Calculated properties

Be-doped tetragonal (P42/nmc) HfO2 with Be on 3.12% of cation sites and compensating vacancies on 1.56% of O sites, on a (111) polar-phase template at 0% epitaxial strain, in its own energetically favored orientation, one Hf31BeO63 quasirandom configuration; r2SCAN+rVV10 (remark: this method missed its lab check; the tetragonal cell is distorted, and is tetragonal only on average; linear only in small fields); εr^S (static, mean): 40.8; static permittivity normal to the film at fixed strain, with its fourfold axis at about 55° to the film's normal: 41.2; smallest principal value of εr^S (static): 19.3; intermediate principal clamped static permittivity ε^S: 49.8; largest principal static εr at constant strain: 53.3
wurtzite Al0.67Sc0.33N with P on 8.33% of the anion sites, stress-free, one quasi-random Al32Sc16P4N44 cell, single domain; DFT-LDA (remark: not checked against measurements); C11: 287 GPa; C12: 151 GPa; C13: 120 GPa; C33: 225 GPa; C44: 86 GPa
[Ni(C2H4N4)(OH)(H2O)4]⁺ in aqueous solution, octahedral, triplet, ligand bound by 1 ring N, protonated at ring N; ligand, in any protonation state: 3-amino-1,2,4-triazole; ωB97M-V/SMD//B3LYP-D4 with no outer waters; IAO-derived charge on the nickel atom: 1.37 e; intrinsic atomic orbital charge on the 3-amino-1,2,4-triazole ligand: 0.04 e; average IAO charge per water ligand: 0.08 e; IAO charge on the hydroxide ligand: -0.73 e; partial charge on the most positive H atom from intrinsic atomic orbital analysis: 0.430 e; electron spin population at the nickel centre: 1.76
[Zn(C6H5O7)(OH)(H2O)]²⁻(aq), distorted trigonal bipyramidal, singlet, ligand bound by 1 alcohol OH and 2 carboxyl O, protonated at coordinated alcohol O; ligand, in any protonation state: citrate; ωB97M-V/SMD//B3LYP-D4 with no outer waters; E_HOMO: -9.532 eV; energy of the lowest unoccupied molecular orbital (which may be diffuse): 0.642 eV; implicit solvation energy: -795.7 kJ/mol; μ about the COM: 11.17 D